Task: estimate the r2SCAN result for the (11-20) surface of rhombohedral Ag2GaAl4 in R-3m (7.5 Å film).
Answer: nearest-neighbor distance averaged over all atoms 2.685 Å, film thickness (nucleus to nucleus) 5.830 Å and shortest nearest-neighbor distance 2.647 Å

Task: estimate the HSE06 result for the (010) surface of orthorhombic Li2ZrO3 in Cmmm (19.0 Å film).
Answer: nearest-neighbor distance averaged over all atoms 1.996 Å, film thickness (nucleus to nucleus) 16.98 Å and shortest nearest-neighbor distance 1.904 Å

Q: What does r2SCAN+D3(BJ) give for a free-standing 2D crystal of monoclinic ordered Sn0.5Ge0.5Bi2Se4 in Cm (1 layer)?
A: The nearest-neighbor distance averaged over all atoms is 2.816 Å, the thickness between the outermost atoms is 10.89 Å, the length of lattice vector a is 4.084 Å and the b-axis length is 7.072 Å.

Q: What does PBEsol give for the (100) surface of tetragonal Pr2O2Te in I4/mmm (5.9 Å film)?
A: The nearest-neighbor distance averaged over all atoms is 2.429 Å, the film thickness (nucleus to nucleus) is 3.929 Å and the shortest nearest-neighbor distance is 2.169 Å.

Task: estimate the r2SCAN result for the (001) surface of monoclinic YBiO4 in P2/c (10.9 Å film).
Answer: nearest-neighbor distance averaged over all atoms 2.070 Å, film thickness (nucleus to nucleus) 10.30 Å and shortest nearest-neighbor distance 2.001 Å

Q: What does r2SCAN give for the (001) surface of tetragonal Rh2MoO6 in P4_2/mnm (4.5 Å film)?
A: The nearest-neighbor distance averaged over all atoms is 1.895 Å, the film thickness (nucleus to nucleus) is 2.859 Å and the shortest nearest-neighbor distance is 1.886 Å.

Q: What does r2SCAN give for the (010) surface of orthorhombic Ca3Pd2Au in Cmmm (14.8 Å film)?
A: The nearest-neighbor distance averaged over all atoms is 2.958 Å, the film thickness (nucleus to nucleus) is 12.79 Å and the shortest nearest-neighbor distance is 2.882 Å.

Q: What does r2SCAN give for the (110) surface of tetragonal Mo4Rh5Zn in P4/mmm (3.9 Å film)?
A: The nearest-neighbor distance averaged over all atoms is 2.536 Å, the film thickness (nucleus to nucleus) is 2.358 Å and the shortest nearest-neighbor distance is 2.478 Å.

Task: estimate the r2SCAN result for the (001) surface of orthorhombic Mg8AuAl2 in Immm (14.3 Å film).
Answer: nearest-neighbor distance averaged over all atoms 2.839 Å, film thickness (nucleus to nucleus) 12.35 Å and shortest nearest-neighbor distance 2.694 Å

Task: estimate the r2SCAN result for the (110) surface of tetragonal Ag3Cu2 in P4mm (4.0 Å film).
Answer: nearest-neighbor distance averaged over all atoms 2.602 Å, film thickness (nucleus to nucleus) 2.620 Å and shortest nearest-neighbor distance 2.435 Å

Task: estimate the r2SCAN result for the (11-20) surface of rhombohedral ordered In0.8Al0.2As0.6Sb0.4 in R3m (6.5 Å film).
Answer: nearest-neighbor distance averaged over all atoms 2.629 Å, film thickness (nucleus to nucleus) 5.234 Å and shortest nearest-neighbor distance 2.461 Å

Task: estimate the r2SCAN result for the (100) surface of monoclinic RhAsP in P2_1 (16.2 Å film).
Answer: nearest-neighbor distance averaged over all atoms 2.314 Å, film thickness (nucleus to nucleus) 14.54 Å and shortest nearest-neighbor distance 2.239 Å

Q: What does r2SCAN give for the (101) surface of tetragonal Mg2Y3 in P4/mmm (10.9 Å film)?
A: The nearest-neighbor distance averaged over all atoms is 3.301 Å, the film thickness (nucleus to nucleus) is 10.28 Å and the shortest nearest-neighbor distance is 3.239 Å.

Task: estimate the HSE06 result for the (110) surface of tetragonal HfMoO4 in I4_1/amd (3.5 Å film).
Answer: nearest-neighbor distance averaged over all atoms 1.970 Å, film thickness (nucleus to nucleus) 1.895 Å and shortest nearest-neighbor distance 1.965 Å

Q: What does r2SCAN give for the (10-10) surface of hexagonal LaRhGa in P-62m (18.4 Å film)?
A: The nearest-neighbor distance averaged over all atoms is 2.754 Å, the film thickness (nucleus to nucleus) is 17.47 Å and the shortest nearest-neighbor distance is 2.578 Å.

Task: estimate the HSE06+D3 result for a free-standing 2D crystal of orthorhombic AsO2 in Pnma (1 layer).
Answer: nearest-neighbor distance averaged over all atoms 1.707 Å, thickness between the outermost atoms 5.494 Å, length of lattice vector a 5.309 Å and b-axis length 6.756 Å